Calculated properties

(110)-oriented MnNiSn surface (F-43m), 6.1 Å thick layer | HSE | D(E) averaged from about 0.2 eV below to about 0.2 eV above EF: 0.307 states/eV per atom | largest on-site spin moment: 4.369 Bohr magnetons
RuFeIr4 (Pmmm), neutral antisite ruthenium on the iridium sublattice (RuIr) (next to 4 Fe, 7 Ir and 1 Ru), 36-atom cell, chemical potentials of the pure elements | r²SCAN | E_f: 0.18 eV
(11-20)-oriented CaYPd4Al2 surface (P-6m2), 4.3 Å thick layer | GGA-PBEsol | surface energy per unit area: 1.34 J/m2
CaLaSe2 (P4/mmm), neutral antisite calcium on the lanthanum sublattice (CaLa), calculated in a cell of 32 atoms | r2SCAN+SOC | D(E) averaged from about 0.4 eV below to about 0.4 eV above EF: 0.327 states/eV per atom
MgZn3S2Te2 (Pm) | r²SCAN | G_VRH: 24.05 GPa | Hill-averaged Young's modulus: 63.02 GPa | Poisson's ratio νH in the Hill approximation: 0.310 | aggregate compressional wave velocity VP: 4.381 km s⁻¹ | transverse sound velocity vt of the polycrystalline aggregate: 2.298 km s⁻¹ | θD from the mean sound velocity: 263.1 K
Pb2Si4CGe5 (R3) | GGA-PBEsol | D(E) averaged from about 0.4 eV below to about 0.4 eV above EF: 0.318 states/eV per atom
Cd3Hg2Te5 (Cm), substitutional arsenic on the tellurium site (AsTe) (next to 4 Cd), 1 out of 15 | DFT-LDA (remark: doubtful: it includes the strain energy of another functional's geometry) | substitutional energy: 1.19 eV
(100)-oriented Li2RaSiS4 surface (I-42m), 6.6 Å thick layer | r²SCAN | ionization potential (IP): 6.02 eV
Ba2Mg2Au2Si3Ge (C2) | PET-MAD-S 1.6 (machine-learned potential) | transverse sound velocity vt of the polycrystalline aggregate: 2.557 km s⁻¹ | θD from the mean sound velocity: 299.4 K
rock-salt HgS (Fm-3m) | mTASK | R(589 nm): 29.28 % | n at 589 nm: 3.331 | n at 193 nm: 1.090 | imaginary refractive index (193 nm): 1.516; vs measured: HgS (cinnabar): refractive index 2.905 (at 589 nm, birefringent crystal)
Sc2As (P4/nmm) | GGA-PBEsol | D(E) averaged from about 0.2 eV below to about 0.2 eV above EF: 0.767 states/eV per atom | G_VRH: 61.14 GPa | Hill-averaged Young's modulus: 150.0 GPa | c11: 155.0 GPa | c12: 55.93 GPa | c13: 47.43 GPa
WMo2S3Se3 (P3m1), V substituting for Mo (next to 3 S and 3 Se), 1 in 8 | r2SCAN+rVV10 | substitutional energy: -0.06 eV
Ti5Si (Cmmm), substitutional molybdenum on the titanium site (MoTi) (site 1 of 3), 1 out of 30 | DFT-LDA | D(E) averaged from about 0.4 eV below to about 0.4 eV above EF: 1.335 states/eV per atom
Sr2Rh5Sb4 (Fmmm) | DFT-LDA | D(E) averaged from about 0.4 eV below to about 0.4 eV above EF: 0.577 states/eV per atom
Sn4Si4CGe7 (Cm) | PET-OMAD-S+D3(BJ) (machine-learned potential) | G_VRH: 34.66 GPa | Hill-averaged Young's modulus: 89.20 GPa | Poisson's ratio νH in the Hill approximation: 0.287 | empirical-model Hv: 5.233 GPa
(110)-oriented ScPt2In surface (Fm-3m), 4.6 Å thick layer | GGA-PBEsol | surface energy per unit area: 1.24 J/m2